Computed values

Calculations on SrLaAl4 (space group Immm) with r2SCAN yield a calculated density of 3.45 g cm⁻³, an E_coh of 3.72 eV per atom and a total density of states (TDOS) at EF of 0.533 per eV per atom.

With r2SCAN, we obtain for DyBeSi (space group P63/mmc) a calculated density of 6.36 g cm⁻³, an E_compound − E_competing phases of -54 meV per atom and a total density of states (TDOS) at EF of 0.41 per eV per atom.